DFT results

According to r2SCAN, hexagonal BaSr2In6 (space group P6/mmm, No. 191) has an optical dielectric constant (real part, 633 nm) of -5.4 and an ε″(633 nm) of 14. According to r2SCAN, orthorhombic InSn3 (space group Immm, No. 71) has an optical dielectric constant (real part, 633 nm) of -40 and an ε″(633 nm) of 32. At the r2SCAN level, trigonal LaScPt2Ga2 (space group P-3m1, No. 164) shows an optical dielectric constant (real part, 633 nm) of -2.7 and an ε″(633 nm) of 11. At the r2SCAN level, triclinic MoRh4Pt4 (space group P1, No. 1) shows an optical dielectric constant (real part, 633 nm) of -28 and an ε″(633 nm) of 40. At the r2SCAN level, Sc4Rh2Cu3 (space group C2/m) shows an optical dielectric constant (real part, 633 nm) of -3.8 and an ε″(633 nm) of 13. According to r2SCAN, tetragonal Nb2CoAu (space group P4/mmm, No. 123) has an optical dielectric constant (real part, 633 nm) of -3.9 and an ε″(633 nm) of 26. According to r2SCAN, monoclinic RhPdGe2 (space group P2_1/m, No. 11) has an optical dielectric constant (real part, 633 nm) of 7.8 and an ε″(633 nm) of 20. According to r2SCAN, orthorhombic La2CuAu3 (space group Fmmm, No. 69) has an optical dielectric constant (real part, 633 nm) of -8.5 and an ε″(633 nm) of 6.9. At the r2SCAN level, orthorhombic SrSn5 (space group Immm, No. 71) shows an optical dielectric constant (real part, 633 nm) of -21 and an ε″(633 nm) of 21. At the r2SCAN level, orthorhombic Y5Rh6In (space group Immm, No. 71) shows an optical dielectric constant (real part, 633 nm) of -3.5 and an ε″(633 nm) of 11. At the r2SCAN level, trigonal TaMo2 (space group P-3m1, No. 164) shows an optical dielectric constant (real part, 633 nm) of -1.8 and an ε″(633 nm) of 23. At the r2SCAN level, monoclinic Y8PtGa2 (space group C2/m, No. 12) shows an optical dielectric constant (real part, 633 nm) of -2.7 and an ε″(633 nm) of 19.